First-principles data

thortveitite-type Mg2As2O7(110), t_film = 5.2 Å; r²SCAN; electron affinity χ: 4.29 eV
Ta2W2GeSi7 in Cm; GGA-PBE; density of states N(E) averaged over approximately EF ± 0.4 eV: 0.236 states/eV per atom
PdCd3 in Pm-3m, Cu_Pd, 1-in-8 replacement; GGA-PBEsol; length of lattice vector a: 4.167 Å; mean distance between the dopant and its 12 nearest neighbours: 2.939 Å; ΔV_atom/V_atom: -0.031 %
BaLaGaO4(100) in I4mm, t_film = 7.9 Å; PBE0@PBE; electron affinity χ: 1.66 eV